Computed values

crystal; space group; case; functional; remark; result
4H-carborundum; -; complex formed by scandium incorporated on the silicon sublattice and boron incorporated on the silicon sublattice, 4H polytype, charge 0, C1 symmetry, local vibrational mode: the 3rd highest of 3, mostly of atoms other than the defect's B, in a phonon gap; RPBE at r²SCAN's lattice; its lab check passed, but had no case like this; ω_harm 664 cm-1
a-InGaO (In:Ga = 2:1); -; "O atom (bonded to 3 In and 1 Ga; 3.74 Å from the defect) at an O vacancy holding one H (charge -1; as H on metal; the missing O was bonded to 2 In and 1 Ga; nearest metals Ga at 1.5 Å, In at 2.0 Å, In at 2.6 Å, In at 3.2 Å and Ga at 3.2 Å)"; HSE06 on r²SCAN geometries; "such values missed their lab check; a learned potential made the glass; it may ionize in a larger cell; metals trap two of the electrons, and in HSE06 such forms are almost never as stable as charge +1; the sign means little, as η is near 1"; ¹⁷O quadrupole coupling constant (C_Q) 2.44 MHz
gold dialuminide; No. 225; vacancy-mediated migration of titanium, Al sublattice, paired with V_Al, rich limits at the elemental references or the onset of spontaneous vacancy formation, other compounds not considered; r²SCAN; "this method missed its lab check; diffusion in real samples may be far faster"; "Ea for diffusion, equilibrium cv, Au-rich 2.32 eV; Ea for diffusion, equilibrium cv, Al-rich 3.05 eV"
WCl₅ adsorbed on fluorinated β-Ga₂O₃(010) with 2.9 terminal and 8.7 bridging F per nm²; -; 0.73 intact molecules per nm²; ωB97M-V//r²SCAN+rVV10; "not checked against measurements; the surface is metastable, as it has a lower form; at best metastable, as a reacted form is lower in r2SCAN+rVV10; a bond of the surface opens"; adsorption energy (negative if bound) -2.35 eV
gas-phase ligand-exchange reaction SnHCl₃ + BH₃ → SnH₂Cl₂ + BH₂Cl; -; -; ωB97X-D3(BJ); -; "reaction entropy change ΔS at 298 K and a pressure of 1 bar 16.7 J/(mol K); reaction zero-point energy change ΔE_ZPE 1.8 kJ mol⁻¹"
monoclinic hafnium(IV) oxide; No. 14; complex formed by an oxygen vacancy defect and nitrogen incorporated on the oxygen sublattice, at O sites with 4 Hf neighbors (average 2.20 Å) and 4 Hf neighbors (average 2.20 Å), spin moment 0 μB in the -1 charge state and 1 μB in the -2 charge state, with the -2 charge state in a metastable structure; HISS + one-dimensional multiphonon theory with HSE06 coupling; "the pair isn't bound at some charges; such values missed their lab check badly, and real capture can be far faster"; direct multiphonon electron capture cross-section at 300 K, charge state -1 4e-18 cm²
a free-standing (110) film of 6 cation layers cut from rutile (P42/mnm) GeO2; -; 2×1 cell, bare, doped with 2 Al for Ge and 1 O vacancy per 36 Å² cell, dopants in the second cation layer; one-shot HSE06 on r²SCAN+rVV10 orbitals and geometries; "not checked against measurements; the k-mesh can miss a band edge"; "IE (dopant-side face) 6.86 eV; ionization potential on the side away from the dopants 9.04 eV; electron affinity Eea of the film face nearer the dopant atoms 4.97 eV; surface electron affinity on the side of the slab furthest from the dopant atoms 7.15 eV; computed bandgap energy (counting any surface states) 1.89 eV"
bare CoSi2(111), ending in a Si-Co-Si trilayer; -; ordered monolayer of the amine C10H6F17N (R-NH2 → RNH2*, R = 1H,1H,2H,2H-perfluorodecyl), packing density 2.34 molecules/nm², 2 per supercell; optB88-vdW on rev-vdW-DF2 geometries; not checked against measurements; reaction energy per molecule relative to the uncoated surface and gas-phase molecules (negative = favorable) -2.01 eV